Computed values

According to DFT (r2SCAN), Al4La (I4/mmm) has a F_vib(50 K) of 38 meV atom⁻¹, a F_vib(100 K) of 35 meV atom⁻¹, a F_vib(200 K) of 19 meV atom⁻¹, a F_vib(298 K) of -7 meV atom⁻¹, a F_vib(600 K) of -129 meV atom⁻¹ and a F_vib(1000 K) of -350 meV atom⁻¹.
According to DFT (r2SCAN), tetragonal spinel GeO4Zn2 has a Zn-projected mean phonon frequency of 188 cm⁻¹, a Ge-projected mean phonon frequency of 281 cm⁻¹ and an O-projected mean phonon frequency of 479 cm⁻¹.
According to DFT (r2SCAN), rhombohedral FLaO (R-3m) has an energy above the convex hull of 0.0 meV atom⁻¹, a cohesive energy of 6.71 eV atom⁻¹ and a volumetric mass density of 6.04 g/cm³. Measurements on FLaO (CaF2 type, Fm-3m) find a density of 6 g/cm³ (X-ray density from lattice constants, X-ray diffraction).
At the DFT (r2SCAN) level, BiInMg2O6 (R3) (evaluated at temperature T = 600 K) shows a median mean free path of heat-carrying phonons of 32 nm, a thermal-conductivity-weighted median phonon group velocity of 3.2 km/s and a thermal-conductivity-weighted median phonon lifetime of 9.5 ps.